Computed values

Formula, Symmetry, Theory, Onset of direct absorption at 10 per μm [eV], Direct absorption at 589 nm [per μm], Efficiency of an ideal solar cell 0.5 μm thick by direct absorption [%]
LiIn3Cl6, #225, r2SCAN+rVV10 shifted to the HSE06 gap, 4.78, 0.00, 0.0
Cs3SbO3, P213, r2SCAN+rVV10 shifted to the HSE06 gap, 4.31, 0.00, 0.0